Calculated properties

- aqueous oxidation of the Si-H bond of Si(NH2)3-H (a cluster model of hydrogen-rich nitride or polysilazane) by HO2⁻, multistep oxidation in 1 M etchant with 3 extra explicit solvent waters: ωB97M-V/SMD//B3LYP-D4 (remark: this method missed its lab check; probably too high, as this functional overestimates saddles with a long O-O bond) gas-phase electronic part of the Gibbs energy barrier at 25 °C -37.7 kJ/mol, continuum solvation part of the Gibbs energy barrier at 25 °C 42.5 kJ/mol, zero-point part of the Gibbs energy barrier at 25 °C 10.3 kJ/mol, thermal enthalpy part of the Gibbs energy barrier at 25 °C -4.0 kJ/mol, entropic (-TΔS) part of the Gibbs energy barrier at 25 °C 58.0 kJ/mol
- gaseous Zr(NH2)4, name: tetraamidozirconium: binary-encounter-Bethe (BEB) theory on Hartree-Fock orbitals with an ωB97M-V threshold (remark: not checked against measurements; Hartree-Fock's electronic state may differ from DFT's) electron-impact ionization rate coefficient (Maxwellian electrons, kT = 2 eV) 5.8e-16 m³/s, electron-impact ionization rate coefficient (Maxwellian electrons, kT = 3 eV) 4e-15 m³/s, electron-impact ionization rate coefficient (Maxwellian electrons, kT = 5 eV) 2.3e-14 m³/s, electron-impact ionization rate coefficient (Maxwellian electrons, kT = 10 eV) 1.1e-13 m³/s
- non-crystalline In-Ga oxide of metal composition In:Ga = 1:1, O atom (bonded to 1 In and 2 Ga; to 2 In and 2 Ga without the defect; 3.39 Å from the defect) at interstitial H (charge +1; as a hydroxyl; nearest metals In at 2.7 Å, In at 2.7 Å, In at 2.7 Å, Ga at 3.0 Å and In at 3.3 Å): HSE06 on r2SCAN geometries (remark: such values missed their lab check; a learned potential made the glass) quadrupole coupling C_Q of ¹⁷O 5.25 MHz
- an isolated pair of neutral Hf and Pb atoms, lowest electronic state found, spin-unrestricted: scalar-relativistic LDA (remark: unlike r2SCAN's) net number of unpaired spins (1.2 Å apart) 2, net number of unpaired spins (1.5 Å apart) 0.00
- InGaZnO₄:Sb (R3m, 11.1% substitution on the Zn site, [Sb] = 1.4×10²¹ cm⁻³), ordered uncharged dopants in a crystal with separate gallium and zinc layers, r2SCAN-optimized lattice of the undoped material, spin-orbit effects ignored: LAK on r2SCAN geometries (remark: not checked against measurements) dopant scattering potential for electrons (rms matrix element times cell volume, between states 0.73 Å⁻¹ apart and 1.51 eV from the band edge) 150 eV Å³
- sublimation 1/2 Ga2(OtBu)6(s) → GaC12H27O3(g), molecular crystal, space group P-1, 1 formula unit per primitive cell, hypothetical packing copied from the In analogue, an ordered model of a disordered crystal: r2SCAN-D4//rev-vdW-DF2 (remark: the same calculation in rev-vdW-DF2 missed its lab check on differences between like compounds) static sublimation energy (no vibrations) 164.2 kJ/mol, sublimation enthalpy at 298 K 159.5 kJ/mol
- Si₂Cl₆ on am-InGaZnO₄ with a surface OH concentration of 6.9×10¹⁴ cm⁻², coverage 0.86 per nm², reacted: split into Si2Cl5 (on O) and Cl (on Ga), 1 Si-Cl bond opened: HSE06-D3//r2SCAN+rVV10 (remark: not checked against measurements; one small patch, and a learned potential made the glass; the surface is metastable, as it has a lower form; other products may be lower) reactive adsorption energy from the gas (negative if exothermic) -2.54 eV
- free-standing 2H-WS₂ monolayer with Ge at the S site: dielectric-dependent range-separated hybrid r2SCAN (remark: such values missed their lab check) transition level above valence band (-1/-2) 2.66 eV, transition level below conduction band (-1/-2) 0.26 eV, transition level relative to the vacuum level (-1/-2) -3.77 eV
- NH₂N(a) → NHN(a) + H(a) on the Mo(111) facet: harmonic transition-state theory on RPBE//rev-vdW-DF2 log10 of the forward rate constant in s⁻¹ (200 °C) 7.6, log10 of the forward rate constant in s⁻¹ (300 °C) 8.6, log10 of the forward rate constant in s⁻¹ (400 °C) 9.3, log10 of the backward rate constant in s⁻¹ (300 °C, per site at unit coverages) 4.6
- bare Cu(111) versus amorphous HfO2 with 6.7 OH per nm², initial uptake of (cyclopentadienyl)tris(dimethylamido)hafnium after the inhibitor (dimethylamino)trimethylsilane (100 Pa; a layer with a one-molecule gap in each cell wherever it stays), precursor at 10 Pa: transition-state theory on optB88-vdW//r2SCAN+rVV10 (no better than guessing on published processes) (remark: r2SCAN+rVV10 missed its lab check on sticking probabilities; first steps on ideal surfaces, not a film's selectivity; one patch of a glass that a learned potential made; the limits are for a further step that takes 1 s or no time; this approach missed its lab check on selectivity; uptake on Cu(111) may be too high; uptake on HfO2 is rough) lower limit of log10 of the uptake rate on Cu(111) over that on HfO2 (150 °C) -0.1, upper limit of log10 of the uptake rate on Cu(111) over that on HfO2 (150 °C) 4.1
- amorphous mixed oxide of indium, gallium and zinc in the atomic proportions 1:3:2, In atom (bonded to 5 O; to 6 O without the defect; 2.53 Å from the defect) at an O vacancy (charge +2; the missing O was bonded to 1 In, 1 Ga and 1 Zn; nearest metals Zn at 2.4 Å, In at 2.5 Å, Ga at 2.8 Å, Zn at 3.1 Å and Zn at 3.3 Å): DFT-r2SCAN (remark: such values missed their lab check, which had only other elements; a learned potential made the glass; the sign means little, as η is near 1) quadrupole coupling C_Q of ¹¹⁵In 137 MHz, field-gradient asymmetry η 0.99
- SiO₂ (amorphous, surface OH: 4.1 nm⁻²), band of the N-C stretch of CH3 bonded to N (mixed with the C-C stretch of CH3 bonded to C; the lower in wavenumber of 2 such; 2 modes per cell) at the reacting site before the step O-H* + O-Hf(NEtMe)3* → (O)2Hf(NEtMe)2* + HNEtMe (earlier: Hf(NEtMe)4 binds at O-H and loses NEtMe as HNEtMe), supercell cross-section 1.5 nm²: r2SCAN+rVV10 (remark: one small patch, and a learned potential made the glass) mean length of the stretching bonds 1.459 Å, Cartesian force constant between the bond's two atoms (along the bond) 19.0 eV/Å², share of the named motion in the band 26 %
- Si–O bond-breaking reaction Si(OH)₃-OGe(OH)₃ + F⁻ in water (SiGe oxide cluster model), microsolvated by 3 extra waters, 1 mol/L etchant, associative route: ωB97M-V/SMD//B3LYP-D4 (remark: this method missed its lab check) gas-phase electronic part of the Gibbs energy barrier at 25 °C -115.3 kJ/mol, continuum solvation part of the Gibbs energy barrier at 25 °C 78.3 kJ/mol, zero-point part of the Gibbs energy barrier at 25 °C 19.3 kJ/mol, thermal enthalpy part of the Gibbs energy barrier at 25 °C -9.1 kJ/mol, entropic (-TΔS) part of the Gibbs energy barrier at 25 °C 77.3 kJ/mol
- HfB₂ (P6/mmm, hexagonal), [0001](112̄0) slip, slip between atomic layers separated by 1.57 Å: LDA on r2SCAN geometries (remark: not checked against measurements) unstable stacking fault energy (relaxed only along the normal) 3902 mJ/m²
- gaseous SnH3(OiPr), name: trihydrido(isopropoxo)tin: r2SCAN-D4//ωB97X-D3(BJ) (remark: not checked against measurements) vertical ionization energy 9.18 eV, adiabatic ionization energy 8.65 eV, adiabatic electron affinity 0.21 eV, anion vertical detachment energy 1.70 eV
- V_O–F complex near the a-Al₂O₃/a-InGaZnO₄ interface, d_int = 6.6 Å (in a-InGaZnO₄, from interface #2): DFT-r2SCAN (remark: one site in one model; a lower structure may be missing; not checked against measurements) binding energy (positive if bound) relative to interstitial F 6.3 Å into the amorphous InGaZnO4 (Fermi level at the VBM of amorphous InGaZnO4) 0.53 eV, binding energy (positive if bound) relative to interstitial F 6.3 Å into the amorphous InGaZnO4 (Fermi level at mid-gap of amorphous InGaZnO4) 1.31 eV
- SiH₂ adsorbed on hydroxylated m-HfO₂(1̄11), 2.3 terminal + 2.3 bridging OH nm⁻², not dissociated, surface concentration 0.76E14 cm-2: ωB97M-V//r2SCAN+rVV10 (remark: not checked against measurements) adsorption energy (negative if bound) -2.44 eV
- amorphous Si3N4 with 4.3 NH2 and 4.3 NH per nm², reaction N-H* + HfCp2Cl2 → N-Hf(C5H5)Cl2* + CpH (HfCp2Cl2 = dichlorobis(cyclopentadienyl)hafnium), 1.16 nm² cell: HSE06-D3(BJ)//r2SCAN+rVV10 (remark: not checked against measurements; its edge-sharing tetrahedra may be unusually reactive; one patch of a glass that a learned potential made; the slab has a lower form) reaction energy (from the separated reactants to the adsorbed products) -0.05 eV, reaction energy (from the separated reactants to the separated products) 0.43 eV, reaction energy (from the separated reactants to the separated products, with the surface annealed) -0.13 eV, desorption energy of the gaseous product 0.48 eV
- wurtzite AlN with Sc on 50% of the cation sites, with the dopants filling whole columns along c, stress-free, Al24Sc24N48 cell, single domain: r2SCAN+rVV10 (remark: uncertain, as one strain is very soft) piezoelectric constant d31 -27.3 pm/V, piezoelectric constant d15 -1.4 pm/V
- unsupported (0001) slab of corundum-type α-Al₂O₃ (space group R3̄c) containing 7 cation layers, indexed on a 4.8 × 4.8 × 13.0 Å cell, 2×2 cell, bare, doped with 1 Y for Al per 78 Å² cell, dopants in the outermost cation layer: r2SCAN on r2SCAN+rVV10 geometries (remark: the same calculation in r2SCAN+rVV10 missed its lab check) segregation energy from the film's middle (negative if favorable) -2.133 eV per Y
- Al(CH₃)ClF* → AlClF* + CH₃* reaction on aluminum-terminated γ-TiAl(110): harmonic transition-state theory on r2SCAN+rVV10//rev-vdW-DF2 (remark: the same calculation in rev-vdW-DF2 missed its lab check on barriers; the slab's lower magnetic state isn't used) log10 of the forward rate constant in s⁻¹ (200 °C) 6.0, log10 of the forward rate constant in s⁻¹ (300 °C) 7.2, log10 of the forward rate constant in s⁻¹ (400 °C) 8.0, log10 of the backward rate constant in s⁻¹ (300 °C, per site at unit coverages) 10.5, log10 of the reaction probability per collision from the gas (300 °C) 0.0
- sulfur at a Σ = 27 (115)[11̄0] symmetrical tilt boundary in an fcc copper bicrystal, 1 solute atom per 1.00 nm²: RPBE (remark: only its sign in r2SCAN was checked against measurements; the fracture surfaces are metastable) Rice-Wang change in the work of separation per solute atom (negative if embrittling) (solute at its most stable site on either fracture surface) -2.20 eV
- gaseous Cu(acac)(CNMe), name: (acetylacetonato)(methyl isocyanide)copper: PBE0-D3(BJ)//ωB97X-D3(BJ) (remark: not checked against measurements; the double hybrid and the other functionals disagree) vertical ionization energy 7.15 eV, adiabatic ionization energy 6.75 eV
- zinc-blende GaP, zinc interstitial defect (Znᵢ), chemical potentials referenced to the elemental phases: DFT-HSE06 (remark: a lower state may be missing; not checked against measurements) formation energy with Fermi level in mid gap 2.90 eV, most stable charge with Fermi level in mid gap 2 e, formation energy with Fermi level at valence band top (charge +2) 0.64 eV